Simulation summary

Task: estimate the HSE06 result for rhombohedral Cs3Rb6Tl3Re12Te29Se (R3).
Answer: calculated minimum direct band gap 1.62 eV

Q: What does HSE06 give for tetragonal CuAlSi2As4 (I-4)?
A: The calculated minimum direct band gap is 1.42 eV.

Q: What does HSE06 give for cubic cesium lead oxide (Cs2Pb2O3) (I213)?
A: The calculated minimum direct band gap is 2.51 eV, the calculated band gap with SOC is 1.89 eV, the ρ_calc is 6.26 g/cm³ and the energy relative to competing phases is -56 meV/atom.

Q: What does PBE0 give for cubic radium lutetium tantalum oxide (Ra2LuTaO6) (Fm-3m)?
A: The calculated minimum direct band gap is 5.91 eV, the calculated band gap with SOC is 5.74 eV, the ρ_calc is 9.90 g/cm³ and the energy relative to competing phases is -78 meV/atom.

Q: What does HSE06 give for orthorhombic thallium lead indium selenide (TlPb2InSe4) (Cmmm)?
A: The calculated minimum direct band gap is 1.09 eV.

Q: What does HSE06 give for rhombohedral sodium silver indium selenide (NaAgIn2Se4) (R3m)?
A: The calculated minimum direct band gap is 1.27 eV.

Q: What does r2SCAN give for SiPS (Pnma)?
A: The calculated minimum direct band gap is 1.38 eV.

Q: What does HSE06 give for orthorhombic Sr2Ge (Pnma)?
A: The calculated minimum direct band gap is 0.81 eV.